First-principles data

Calculations on monoclinic AgRhMg3 (C2/c) with r2SCAN yield a DOS near EF (about ±0.4 eV) of 0.368 states/eV per atom.
With HSE06, we obtain for a silver dopant on a copper site in tetragonal CuRh3 (I4/mmm) (1/8 substitution) a DOS near EF (about ±0.4 eV) of 0.749 states/eV per atom.